Computed values

RPBE run on Ga dangling bond back-bonded to three N atoms near the interface of Si3N4 on the polar faces of Al0.25Ga0.75N, 0.6 Å into the Al0.25Ga0.75N from interface 1, the metal face, (0001), of Al0.25Ga0.75N against Si3N4, total charge 0, reaction: Ga• + HF → Ga-F + H (remark: one path at one site in one model; a carrier stays in the bands, so the reacting atoms have another charge; not checked against measurements) finished: reaction energy from separated reactants to separated products = 0.26 eV
RPBE run on •Si≡Si3 defect near the HfO2/Si(001) interface, 0.6 Å into the Si from interface 1, the upper (001) face of Si against HfO2, total charge 0, reaction: Si• + H2 → Si-H + H (remark: one path at one site in one model; the same calculation in HSE06 missed its lab check) finished: reaction energy from separated reactants to separated products = 1.51 eV
HSE06 run on SiO2 on Si(110), Si dangling bond (backed by three Si, a centre of the Pb family) near the interface, 0.9 Å into the Si from interface 1, total charge 0, reaction: Si• + HCl → Si-Cl + H (remark: one path at one site in one model; not checked against measurements) finished: reaction energy from separated reactants to separated products = 0.83 eV